Calculated properties

We ran r2SCAN+rVV10//rev-vdW-DF2 on the reaction CoH(PF3)4* + H* → Co(PF3)4* + H2* on Co/Si-terminated CoSi(100) (remark: this method puts whole depositions too far uphill; the slab's lower magnetic state isn't used) and found that its reaction energy (each species adsorbed separately) is -0.45 eV. When the gas-phase reaction GaCl2(NHtBu) → GaCl2(NH2) + Me2C=CH2 is calculated with r2SCAN-D4//PBE0-D3(BJ) (remark: not checked against measurements), the reaction enthalpy at 298 K is 63.0 kJ/mol. We ran optB88-vdW//r2SCAN+rVV10 on the reaction HfCl4 → HfCl3* + Cl* at a full inhibitor layer of bis(dimethylamino)dimethylsilane (bound by SiMe2(NMe2)2 → SiC4H12N* + C2H6N*; 1.3 per nm²) on bare C54-TiSi2(001) (1.57 nm² cell) (remark: not checked against measurements; from a constrained structure, not a true saddle; other bonds change too; the slab has a lower form; the top may be a constrained point on the way into the layer) and found that its transition-state energy (relative to the separated reactants) is -0.33 eV and its shift of the transition-state energy by the inhibitor (inhibited less uninhibited surface, each at its best site) is 2.88 eV. We ran r2SCAN+rVV10 on the reaction Si-CH3 + CH3OH → Si-OCH3 + CH4 of one molecule with one Si-CH3 bond in carbon-doped oxide (SiCOH) with two CH3 for every three Si (amorphous Si₂₇C₁₈O₄₅H₅₄ model) (at one 1.83 Å bond picked as typical, with the attacked Si bonded to 3 O and 1 C, and the leaving C to 3 H and 1 Si at angles of 108°, 111° and 113° to the bond) (remark: the glass is a bond-switching model) and found that its calculated gap of the cell at Γ (before the molecule comes) is 6.23 eV, its calculated gap of the cell at Γ (with the molecule beside it, before it reacts) is 5.40 eV, its calculated gap of the cell at Γ (at the transition state) is 5.64 eV and its calculated gap of the cell at Γ (in the product) is 6.07 eV. When a surface O atom (bonded to H and Hf, and to Si of the adsorbate; donating an H bond to O; 0.4 Å above the adsorbate-free surface's top heavy atom) beside reacted SiMe3(OMe) (split into C3H9Si (on O) and CH3O (on Hf)) on hydroxylated m-HfO₂(1̄11) slab with 2.3 singly coordinated and 2.3 bridge-bonded OH groups per nm² of surface (coverage 0.76 per nm²) is calculated with r2SCAN+rVV10 (remark: other products may be lower), the bond length O-H is 0.99 Å, the bond length O-Hf is 2.30 Å, the bond length O-Si (to the adsorbate) is 1.69 Å and the hydrogen-bond length from H to its acceptor (donated to O) is 1.82 Å. We ran GGA-PBEsol on Ni_6 cluster on the bare TiN(111) surface with Ti as the outermost layer (lowest heaped or upright form) (remark: the slab's magnetism may be an artefact) and found that its shortest Ni-Ni distance within the cluster is 2.24 Å, its shortest distance to a surface Ti atom is 2.33 Å, its net Bader charge on the cluster is -3.32 e, its net Hirshfeld spin moment on the cluster is 0.0 μB and its adhesion energy against the free cluster frozen in this shape (positive if bound) is 15.98 eV. We ran r2SCAN+rVV10 on HF/monolayer WSe₂, freestanding (coverage 0.66 per nm², intact) and found that its deformation energy of the surface is 0.00 eV, its deformation energy of the adsorbate is 0.01 eV, its interaction energy of the deformed adsorbate and surface is -0.17 eV, its nonlocal dispersion term of the adsorption energy is -0.06 eV, its zero-point energy change on adsorption is 0.03 eV and its highest harmonic wavenumber of the adsorbate is 3866 cm-1. When electron-impact polar dissociation of Co(CO) gas to Co⁻ + CO⁺ is calculated with B2GP-PLYP-D3(BJ)//ωB97X-D3(BJ) (remark: not checked against measurements), the thermochemical threshold energy at 0 K is 14.16 eV. We ran RPBE on Re at a substitutional site in Ni in Fm3̄m (remark: this method missed its lab check) and found that its relaxation volume is 3.9 Å³, its slope of the formation energy with tensile biaxial strain in the (111) plane is -63 meV/% and its slope of the formation energy with tensile strain under uniaxial stress along [100] is -13 meV/%. We ran rev-vdW-DF2//r2SCAN+rVV10 on Si(100)-(2×1) with one NH₂ and one H on each dimer (NH₂ all on the same side of the row) and adsorbed W(CO)₆ (coverage 0.85 per nm², intact) (remark: not checked against measurements) and found that its adsorption energy (negative if bound) is -0.37 eV. We ran r2SCAN meta-GGA on interstitial Al in MgO in Fm3̄m (charge +3) and found that its on-site force constant of Al (in any direction) is 41.6 eV/Å². We ran r2SCAN+rVV10 on polar orthorhombic (Pca21) HfO2 with Ga on 12.5% of the cation sites and Nb on 12.5% of the cation sites (stress-free, one quasi-random Hf24Ga4Nb4O64 cell, single domain, axis 1 the long one and 3 along the polarization as counted from fluorite) (remark: not checked against measurements; functionals disagree widely) and found that its piezoelectric constant d33,f of a clamped film (along c) is -4.87 pm/V. When Ti diffusing by the vacancy mechanism in Al₃Sc in Pm3̄m (on Al's site, paired with a vacancy of Al, rich limits set by the pure elements or spontaneous vacancies, ignoring other compounds) is calculated with r2SCAN meta-GGA (remark: this method missed its lab check; an upper bound; diffusion in real samples may be far faster), the activation energy of diffusion with equilibrium vacancies (Al-rich) is 2.69 eV and the activation energy of diffusion with equilibrium vacancies (Sc-rich) is 2.03 eV. When a complex of a N-site vacancy and Fe on the Ga site in hexagonal GaN (charge +2, spin 2, about Cs symmetry) is calculated with r2SCAN on HSE06 geometries, the net spin on all the Fe atoms is 3.67 electrons, the net spin on all the Ga atoms is -0.09 electrons and the net spin on all the N atoms is 0.42 electrons. We ran PW6B95-D3(BJ)//ωB97X-D3(BJ) on the gas-phase ligand exchange SiBr4 + Al(CH3)2Cl → SiBr3Cl + Al(CH3)2Br (remark: not checked against measurements) and found that its reaction enthalpy at 298 K is -3.9 kJ/mol. When Li on the Si site in 3C-SiC in F4̄3m is calculated with DD-RSH-CAM (remark: a charge may not be stable), the transition level above valence band (-2/-3) is 2.36 eV and the transition level below conduction band (-2/-3) is 0.09 eV.